First-principles data

Formula  System  Functional  Shortest bond from adsorbate B to surface P [Å]  Largest change in B-F bond length on adsorption [Å]
BF3/InP(110), clean surface  molecularly adsorbed at 0.68 per nm²  r2SCAN+rVV10  2.13  0.097